## second intermediate in the aqueous cleavage of the Si-O bond of Si(OSiH3)2(O⁻)-OSiH3 (a cluster model of SiO2 in an alkali) by water (helped by H3PO4), 3 further explicit waters, etchant at 1 mol/L, associative path; at this point: adduct
ωB97M-V/SMD//B3LYP-D4 results
bond order (Wiberg) of the Si–O linkage to the departing fragment: 0.49
IAO partial charge of the central Si: 1.85 e
leaving O atom charge (IAO): -0.98 e

## H on Al3Ta(110), Al-terminated and precovered with 17.2 H adatoms/nm², 1.4 nm² cell
optB88-vdW//rev-vdW-DF2 results
remark: the same calculation in rev-vdW-DF2 missed its lab check on clean surfaces; the surface itself rearranges; the search may have missed a lower arrangement of the layer; may include a further rebuilding of the surface
formation energy E_f with respect to gaseous H2: -0.31 eV
shift in adsorption energy vs. the clean surface (positive if weaker): -0.36 eV

## MgO (Fm-3m), Li on Mg's site next to N on O's site, charge +3, spin 1/2, about Cs symmetry, nucleus: N with 2 O at 1.36 Å, 1 Li at 1.86 Å and 3 Mg at 2.34 to 2.46 Å, part of the defect and with the most spin
HSE results
¹⁴N HFC principal value A_ii (lowest in magnitude): 0.12 MHz
¹⁴N HFC principal value A_ii (second largest in magnitude): -1.49 MHz
¹⁴N HFC tensor principal value of greatest magnitude: 114 MHz
core spin-polarisation contribution to the ¹⁴N Fermi contact term: -37.3 MHz

## Ga2O3 in the amorphous phase, Ga atom (bonded to 4 O; 3.40 Å from the defect) at interstitial H (charge -1; as a hydroxyl; nearest metals Ga at 2.4 Å, Ga at 2.5 Å, Ga at 2.8 Å, Ga at 3.0 Å and Ga at 3.0 Å)
r²SCAN results
remark: not checked against measurements; a learned potential made the glass; metals trap two of the electrons; includes a lasting rearrangement of the glass; without the cell's charged background, about 0.2 eV higher per unit of positive charge; with the core hole its sign may differ
initial-state Ga 1s core-level shift (CLS) from the mean Ga binding energy in the defect-free film: 0.30 eV
Ga 1s binding energy shift without final-state effects, relative to the same atom in the absence of the defect: -0.06 eV

## HfO2/SiO2 on a (001)-oriented silicon substrate, Hf atom (bonded to 6 O at 2.02 to 2.31 Å; 2.2 Å from the defect's centre; 1.3 Å into the amorphous HfO2 from the SiO2/HfO2 interface nearest the channel's upper face) at an O vacancy (charge +2; 0.1 Å into the amorphous HfO2 from the SiO2/HfO2 interface nearest the channel's upper face) in a stack
PBEsol ΔSCF on HSE06 geometries results
remark: atoms' shifts narrowly missed their lab check; one small model of the interface; includes a wider rearrangement of the stack; atoms move off their sites; without the defect, a final state kept from drawing electrons into an empty level; a final state kept from drawing electrons into an empty level; the frozen core made Hf's shifts 21% too large in test molecules
defect-induced shift in the Hf 4f binding energy of the same atom: 0.34 eV
initial-state part of the defect-induced Hf 4f BE shift (same atom, with vs. without the defect): 0.29 eV
screening part of the defect-induced Hf 4f core-level shift (same atom, with vs. without the defect): 0.05 eV

## 4H-SiC (P63mc, no. 186), phosphorus-nitrogen pair (PC–NC), in its lowest form at each charge
r²SCAN results
remark: the pair may not be bound; not checked against measurements
relaxation volume at charge +2, Fermi level at the top of the valence band: 9.3 Å3
relaxation volume at charge +2, Fermi level at the bottom of the conduction band: 10.0 Å3
slope of defect formation energy vs. (001) biaxial tensile strain, charge state +2, Fermi level at VBM: -316 meV/%
formation energy change per unit tensile strain under [100] uniaxial stress, q = +2, E_F at the valence band maximum: -126 meV/%

## (V_O + 2H) defect near the interface of SiO2 on the polar surfaces of GaN, 2.5 Å into the amorphous SiO2 from interface 1, the Ga face, (0001), of GaN against SiO2
HSE results
remark: one site in one model; the defect moves or rebonds away from this site; the passivant doesn't stay bonded at the defect; not checked against measurements
binding energy (positive if bound) relative to 2 separate atoms of interstitial H 3.9 Å into the amorphous SiO2 (Fermi level at the VBM of GaN): -1.88 eV

## β-Si3N4 (P63/m), C on Si's site next to Ti on Si's site, net spin 1 μB at charge +1 and 0 μB at charge 0, in a metastable form at charge 0
HISS results
remark: such barriers missed their lab check, and real ones can be far lower
height of the crossing point above the initial-state minimum in the configuration coordinate diagram, hole capture at q = 0: 0.14 eV
Marcus barrier for hole capture in charge state 0: 0.11 eV